Simulation summary

ωB97M-V//r2SCAN+rVV10 gives the reaction O-H* + O-Hf(NEtMe)3* → (O)2Hf(NEtMe)2* + HNEtMe (later ligand exchange; following O-H* + Hf(NEtMe)4 → O-Hf(NEtMe)3* + HNEtMe; the grafted Hf is bonded to one O and two OH of the surface) on hydroxylated α-Al<sub>2</sub>O<sub>3</sub> substrate, (0001) face, bridging OH site density 15.3 nm⁻² (in-plane supercell area 1.37 nm²) (remark: r2SCAN+rVV10 missed its lab check on barriers) an activation energy of 0.09 eV, a reverse barrier from the adsorbed products of 0.31 eV and an energetic span of the reaction path, desorption included (largest rise from any state to a later one) of 1.08 eV.
rev-vdW-DF2//r2SCAN+rVV10 predicts that the reaction NH2* + triazole → C2H2N3* + NH3 (triazole = 1,2,4-triazole) on a-Si<sub>3</sub>N<sub>4</sub> slab terminated by NH<sub>2</sub> (4.3 nm⁻²) and NH (4.3 nm⁻²) (in-plane cell area 1.16 nm²) (remark: r2SCAN+rVV10 missed its lab check on barriers; a lower path may exist; its edge-sharing tetrahedra may be unusually reactive; one patch of a glass that a learned potential made; the slab has a lower form) has a transition-state energy relative to the adsorbed state of 1.33 eV and an apparent activation energy relative to the separated reactants of 0.30 eV.
ωB97M-V//r2SCAN+rVV10 gives the reaction butanal → C4H8O(H)* (in which the surface's Si-H bond parts, with what it took from the surface in brackets) on Si(100)-(2×1), with one H on each dimer atom (1.18 nm² cell) (remark: r2SCAN+rVV10 missed its lab check on barriers) a transition-state energy relative to the adsorbed state of 1.36 eV and an apparent activation energy relative to the separated reactants of 0.92 eV.
ωB97M-V//r2SCAN+rVV10 predicts that the reaction O-HfI3* + H2O → O-HfI2(OH)* + HI (co-reactant's ligand exchange; following O-H* + HfI4 → O-HfI3* + HI; the grafted Hf is bonded to one O and one OH of the surface) on OH-terminated α-cristobalite SiO<sub>2</sub>(101), 4.9 single SiOH/nm² (in-plane supercell area 1.63 nm²) (remark: r2SCAN+rVV10 missed its lab check on barriers) has a forward reaction barrier from the adsorbed state of 1.17 eV, a TS energy vs. separated reactants of 0.06 eV, a reverse barrier relative to an intermediate state of 0.43 eV and an energetic span of the reaction path, desorption included (largest rise from any state to a later one) of 1.19 eV.
HSE06-D3(BJ)//r2SCAN+rVV10 gives the reaction AsH3(g) → AsH2* + H* (dissociative adsorption; AsH2 goes to the Si atom and H to the Ge atom) at two bonded surface atoms (bare Si and bare Ge) on otherwise H-saturated Si(110) (in-plane supercell area 1.25 nm²) (remark: r2SCAN+rVV10 missed its lab check on barriers) a forward reaction barrier from the adsorbed state of 0.63 eV, a TS energy vs. separated reactants of -0.35 eV and an E<sub>a</sub>,rev of 1.90 eV.
ωB97M-V//r2SCAN+rVV10 with a CCSD(T) cluster correction predicts that the reaction H* + H* → H2(g) (recombinative desorption; both atoms leave one Ge atom) with both atoms from the first of two neighbouring top atoms that aren't dimerised (GeH-H and GeH-H) on H-terminated Ge(001)-(2×1) (in-plane supercell area 2.56 nm²) (remark: r2SCAN+rVV10 missed its lab check on barriers) has an activation energy of 1.83 eV and a reverse barrier from the adsorbed products of 0.62 eV.
r2SCAN+rVV10 gives the reaction SiH2Cl2 → SiH2Cl* + Cl* (dissociative adsorption) on bare amorphous InGaZnO4 (1.16 nm² cell) (remark: this method missed its lab check on barriers; a lower path may exist; no saddle was found; one patch of a glass that a learned potential made) an activation barrier (from the start of the path) of 0.00 eV.
r2SCAN+rVV10 predicts that the etch step Br2(g) → Br (on 1 Hf and 1 O) + Br (on 2 Hf) (Br2 breaking its Br-Br bond) on unmodified (001) face of monoclinic-phase HfO<sub>2</sub> (1.06 nm² slab cell) (remark: not checked against measurements; a higher saddle may lie on the way; the saddle covers only a later part of the step; the surface is metastable, as it has a lower form) has an intrinsic barrier from the adsorbed state of 0.53 eV and an E<sub>TS</sub> relative to the separated reactants of -1.12 eV.